[LAK on r2SCAN geometries] amorphous In-Zn oxide (In:Zn = 1:2), O atom (bonded to 1 In and 3 Zn; 3.04 Å from the defect) at interstitial H (charge -1; as a hydroxyl; nearest metals Zn at 2.3 Å, Zn at 2.5 Å, In at 2.6 Å, In at 2.6 Å and In at 2.8 Å) (remark: such values missed their lab check; a learned potential made the glass; it may ionize in a larger cell; metals trap two of the electrons, and in HSE06 such forms are almost never as stable as charge +1; includes a lasting rearrangement of the glass): NQCC C_Q for ¹⁷O = -1.90 MHz
[DFT (r2SCAN)] amorphous In-Ga-O with In:Ga = 1:1, O atom (bonded to 1 In and 2 Ga at 1.85 to 2.08 Å), quenched, defect-free, sample ID 6 (remark: such values missed their lab check; a learned potential made the glass): NQCC C_Q for ¹⁷O = 4.97 MHz, electric field gradient asymmetry parameter = 0.20
[DFT (r2SCAN)] amorphous Ga-Zn-O with Ga:Zn = 1:5, O atom (bonded to 4 Zn at 1.94 to 1.97 Å), quenched, defect-free, sample ID 3 (remark: such values missed their lab check; a learned potential made the glass): NQCC C_Q for ¹⁷O = 1.71 MHz, electric field gradient asymmetry parameter = 0.71
[HSE06 on r2SCAN geometries] amorphous In-Ga-Zn-O (In:Ga:Zn = 3:1:1), O atom (bonded to 2 In and 1 Ga; 3.98 Å from the defect) at an O vacancy with one H 2.8 Å away (charge -1; as H on metal; the missing O was bonded to 3 In and 1 Ga; the metals nearest to the vacant site are Ga at 1.4 Å, In at 2.0 Å, In at 2.5 Å, In at 3.6 Å and Ga at 3.9 Å) (remark: such values missed their lab check; a learned potential made the glass; metals trap two of the electrons, and in HSE06 such forms are almost never as stable as charge +1): NQCC C_Q for ¹⁷O = -3.09 MHz